Crystal & Space group & Case & Theory & Temperature above which the structure is dynamically stable by SCPH with a machine-learning potential corrected to r2SCAN [K] & Degree of anharmonicity σ at 300 K from SCPH with a machine-learned potential corrected to r2SCAN, neglecting zero-point vibrations \\
\hline
Cs₂Cd₂InAlTe₆ & C2/c, #15 & temperature: 300 & self-consistent phonons (a learned potential corrected by r2SCAN, on DFT's structure as the potential relaxed it when warm) & 0.0 & 0.25 \\